Computed values

Q: What does r²SCAN+rVV10 give for the (100) facet of orthorhombic Ga3 Y4 Zn1 [No. 44] (t_film = 7.9 Å)?
A: The work function is 3.22 eV.